{"compound": "ZrGeO4 (zirconium orthogermanate)", "space_group": "I41/amd, #141", "system": "(110) slab, 4.7 Å slab", "method": "SevenNet-l3i5+D3(BJ) (machine-learned potential)", "surface energy [J/m²]": 1.33}
{"compound": "W3TaS2Se6", "space_group": "Pmm2, #25", "method": "rVV10", "density of states within about 0.4 eV of the Fermi level [states/eV per atom]": 0.350}
{"compound": "Y2InP", "space_group": "R-3m", "system": "(11-20) surface, 5.8 Å film", "method": "r²SCAN+SOC", "density of states within about 0.2 eV of the Fermi level [states/eV per atom]": 0.771}
{"compound": "Ba2BiNbO6", "space_group": "R3", "system": "neutral Ba vacancy (site 1 of 2), 30-atom cell, from the pure elements", "method": "r²SCAN", "remark": "doubtful", "defect formation energy [eV]": 6.71}
{"compound": "(010) ordered Mg0.5Zn0.5O surface", "space_group": "Pmc21, #26", "system": "16.8 Å slab", "method": "HSE06@PBE", "electron affinity [eV]": 3.10}
{"compound": "In4Au3", "space_group": "I-43d, #220", "system": "neutral Au-on-In antisite, cell size N_atoms = 28", "method": "r²SCAN+SOC", "remark": "doubtful", "density of states within about 0.4 eV of the Fermi level [states/eV per atom]": 0.282}
{"compound": "SrB2F8", "space_group": "C2/m", "system": "Si substituting for B, 1 in 8", "method": "r²SCAN+D3(BJ)-ATM", "net spin moment of the cell [μB]": 1, "largest spin moment on one atom [μB]": 0.160}
{"compound": "ZnNi2Y3", "space_group": "P4/mmm, #123", "system": "neutral H interstitial, cell size N_atoms = 24", "method": "OFR2", "density of states within about 0.4 eV of the Fermi level [states/eV per atom]": 0.656}
{"compound": "chalcopyrite cadmium silicon diarsenide", "system": "Ge dopant on an As site, 1 in every 16 substituted", "method": "r²SCAN", "net spin moment of the cell [μB]": 1, "largest spin moment on one atom [μB]": 0.207}
{"compound": "Pt4TaHf3Si4", "space_group": "Pm, #6", "method": "r²SCAN+SOC", "volume [Å³ per atom]": 15.7}
{"compound": "H2CoO2", "space_group": "P-3m1, #164", "system": "free-standing 2D crystal, layer count 2", "method": "DFT-LDA", "work function [eV]": 1.95}
{"compound": "AgGaTe2 (silver gallium ditelluride)", "space_group": "I-42d, #122", "system": "Be dopant on an Ag site, 1 in every 8 substituted", "method": "HSE", "calculated widest gap near the Fermi level [eV]": 1.044, "calculated gap between filled and empty levels [eV]": 0.000, "experiment": "undoped AgGaTe2 (chalcopyrite, I-42d): band gap = 1.32 eV (300 K)"}
{"compound": "(0001) 1T-NiLi2O2 surface", "system": "9.9 Å slab", "method": "r²SCAN", "electron affinity [eV]": 0.83}
{"compound": "(10-11) NiRh4Si2 surface", "space_group": "R-3m, #166", "system": "10.3 Å slab", "method": "r²SCAN+rVV10", "density of states within about 0.2 eV of the Fermi level [states/eV per atom]": 0.609, "spin polarisation near the Fermi level [%]": -12.82, "largest spin moment on one atom [μB]": 0.954}
{"compound": "2H-tantalum(IV) selenide", "system": "Sb dopant on a Se site, 1 in every 16 substituted", "method": "OFR2", "remark": "doubtful: it includes the strain energy of another functional's geometry", "substitution energy [eV]": 2.14}
{"compound": "Ge5C3", "space_group": "I-42m", "method": "BEEF-vdW", "bulk modulus [GPa]": 118}
{"compound": "SrPbTi2O6", "space_group": "P-1", "system": "neutral Li interstitial, 40-atom cell", "method": "GGA-PBEsol", "remark": "doubtful", "net spin moment of the cell [μB]": 0.106, "largest spin moment on one atom [μB]": 0.011}
{"compound": "TaSiC2", "space_group": "P-4m2", "system": "Nb substituting for Ta, 1 in 8", "method": "GGA-PBEsol", "density of states within about 0.4 eV of the Fermi level [states/eV per atom]": 0.282}
{"compound": "Ir2LaGeSi", "space_group": "I4mm, #107", "method": "r²SCAN", "density of states within about 0.2 eV of the Fermi level [states/eV per atom]": 0.326}
{"compound": "ordered HfS0.5Se1.5", "space_group": "Pmn21, #31", "system": "free-standing 2D crystal, 1-layer slab", "method": "optB88-vdW", "remark": "doubtful: it includes the strain energy of another functional's geometry", "energy of formation [eV per atom]": -1.45}
{"compound": "CoInSb", "space_group": "F-43m, #216", "system": "neutral In-on-Co antisite, cell size N_atoms = 24", "method": "MS0", "density of states within about 0.4 eV of the Fermi level [states/eV per atom]": 0.387}
{"compound": "FeYC", "space_group": "P42/mmc, #131", "system": "Sr dopant on an Y site, 1 in every 8 substituted", "method": "PBEsol+SOC", "remark": "doubtful", "net spin moment of the cell [μB]": 10.6}
{"compound": "Sr2Ca2Mg", "space_group": "I4/mmm", "system": "(110) surface, 8.8 Å film", "method": "r²SCAN+SOC", "work function [eV]": 2.71}
{"compound": "Mo2WSe6", "space_group": "Cm, #8", "system": "free-standing 2D crystal, 1-layer slab", "method": "r²SCAN+D3(BJ)", "calculated smallest direct gap [eV]": 1.589}
{"compound": "Mn2RhGa", "space_group": "F-43m", "system": "Ge substituting for Ga, 1 in 8", "method": "PET-OMat-S (machine-learned potential)", "remark": "not the ground state", "substitution energy [eV]": 0.01}
{"compound": "SrMg4Zn", "space_group": "Pmma", "system": "neutral Zn vacancy, 48-atom cell", "method": "GGA-PBEsol", "density of states within about 0.4 eV of the Fermi level [states/eV per atom]": 0.498}
{"compound": "SrZn2Ge2", "space_group": "P4/nmm", "system": "(100) surface, 4.3 Å film", "method": "HSE12s", "remark": "doubtful", "density of states within about 0.2 eV of the Fermi level [states/eV per atom]": 0.497}
{"compound": "Co5Mn", "space_group": "P4/mmm, #123", "method": "DFT-LDA", "remark": "doubtful", "density of states within about 0.2 eV of the Fermi level [states/eV per atom]": 1.514, "spin polarisation near the Fermi level [%]": -21.83, "largest spin moment on one atom [μB]": 1.494}
{"compound": "(001) PtPu surface", "space_group": "Cmcm, #63", "system": "4.2 Å slab", "method": "DFT-LDA", "remark": "doubtful: it includes the strain energy of another functional's geometry", "surface energy [J/m²]": 1.55}
{"compound": "Mg3La4Sc", "space_group": "P4/mmm", "system": "(110) surface, 5.5 Å film", "method": "r²SCAN", "mean distance to the nearest neighbour [Å]": 3.239, "distance between the film's outermost nuclei [Å]": 3.350, "shortest distance between two atoms [Å]": 3.126}
{"compound": "In4TeS3", "space_group": "Pm", "system": "neutral S vacancy (site 2 of 3), 32-atom cell", "method": "WC", "calculated widest gap near the Fermi level [eV]": 0.566, "calculated gap between filled and empty levels [eV]": 0.566}
{"compound": "Au4PdSr", "space_group": "P-6m2, #187", "system": "Ba dopant on a Sr site, 1 in every 6 substituted", "method": "r²SCAN", "lattice constant a [Å]": 5.637, "lattice constant c [Å]": 4.542, "mean distance from the doped site to its 18 nearest neighbours [Å]": 3.521, "change in volume per atom [%]": 0.628}